DFT results

formula  case  method  substitution energy [eV]
B20 cobalt monosilicide  substitutional In impurity at the Si site, substitution level 1/16  PET-OMat-S (machine-learned potential)  2.5